First-principles data

[GGA-PBE] anti-NiAs-type NbN (10-10), t_film = 7.7 Å: DOS within ~0.2 eV of EF = 0.462 states/eV per atom
[RPBE] TaSi2 (0 0 1) (#139), t_film = 4.1 Å: DOS within ~0.2 eV of EF = 0.768 states/eV per atom
[GGA-PBEsol] Li2RhGa (1 1 0) (#216), t_film = 6.3 Å (remark: doubtful): DOS within ~0.2 eV of EF = 0.222 states/eV per atom
[r²SCAN] PtNiGeSi (0 1 0) (#11), t_film = 7.1 Å: DOS within ~0.2 eV of EF = 0.484 states/eV per atom
[optB88-vdW] Sn4Ge3 (0 0 1) (#12), t_film = 18.4 Å: DOS within ~0.2 eV of EF = 0.458 states/eV per atom
[GGA-PBE] LiAg (10-10) (#194), t_film = 7.6 Å: DOS within ~0.2 eV of EF = 0.316 states/eV per atom
[LDA (VWN)] HfVTe4 (#10): DOS within ~0.2 eV of EF = 0.579 states/eV per atom, spin polarization around the Fermi energy = 51.57 %, largest on-site spin moment = 1.226 μB
[vdW-DF-C09] HfTiC (R3m): DOS within ~0.2 eV of EF = 0.571 states/eV per atom, average band velocity magnitude at EF = 3.293 10⁵ m/s